Calculated properties

| Formula | Space group | Case | Method | Remark | Result |
|---|---|---|---|---|---|
| rhombohedral Cs2NaCrF6 | R-3m, rhombohedral | (01-12) face, outermost layer Cs, subsurface F | r2SCAN+U | - | energy of filled surface states above the top of the valence band 0.13 eV; directionally averaged tensile surface stress 0.3 N/m |
| hexagonal ordered Ti2In0.5Ga0.5N | P-6m2, hexagonal | (0001) face, outermost layer half a plane of In, subsurface Ti | DFT-r2SCAN | - | directionally averaged tensile surface stress 3.7 N/m |
| monoclinic BaAsSe3 | P21/c, monoclinic | N substituting for Se (NSe), crystallographic site 4e, x/a = 0.13, y/b = 0.19, z/c = 0.95 | r2SCAN+rVV10 with HSE06 band edges | - | ZPL energy for electron capture by the 0 charge state 1.54 eV; reorganisation energy λ for electron capture by a centre of charge 0 0.64 eV; mean phonon energy of the q → q − 1 electron-capture transition with q = 0 26 meV; Huang–Rhys factor (lower bound) for electron capture in the 0 charge state 24.5; classical electron capture barrier ΔE_b (initial charge 0) 0.32 eV; E_em (radiative e⁻ capture, initial charge 0) 0.90 eV |
| rhombohedral ZnGeAsP | R3m, rhombohedral | (10-11) face, outermost layer half a plane of Zn, subsurface As | DFT-r2SCAN | - | vacuum work function 4.86 eV |
| AuBe5-type ZrNi5 | F-43m | (111) surface, ending in Ni over Ni and Zr | DFT-r2SCAN | - | vacuum work function 4.68 eV |
| Sr2CuMnO3S | P4/nmm | dilute Y solute | DFT-r2SCAN | it replaces Sr; with a chemical potential of -4.26 eV for the replaced atom | heat of solution ΔH_sol from the pure element -6.08 eV |
| CuAlxGa1−xS2 (x = 0.375) | I-42d, tetragonal | random solid solution | DFT-HSE06 | - | theoretical band gap E_g 2.45 eV |
| monoclinic SrSnV2O8 | C2/c, monoclinic | Li substituting for Sr (Li_Sr), under the most favorable growth conditions for the defect | r2SCAN with HSE06 band edges | further charges may be stable | midgap formation energy 1.28 eV |
| orthorhombic ordered Mg0.75Hg0.25Se | Pmn21, orthorhombic | Mg self-interstitial (Mg_i) | DFT-HSE06 | further charges may be stable | charge-state transition level (2+/0) referenced to the VBM 1.47 eV; charge-state transition level (2+/0) under the CBM 1.10 eV |
| hexagonal MnInO3 | P63cm, hexagonal | (11-20) face, outermost layer Mn3O5, subsurface O | r2SCAN+U | - | surface energy γ 0.98 J/m^2 |
| rhombohedral FeTi2(PO4)3 | R-3c, rhombohedral | - | DFT-r2SCAN | - | magnetic moment per atom 0.17 μB per atom |
| GaAs | - | Zn diffusing interstitially, +2 charge state | DFT-HSE06 | - | activation energy for 3D migration 0.47 eV |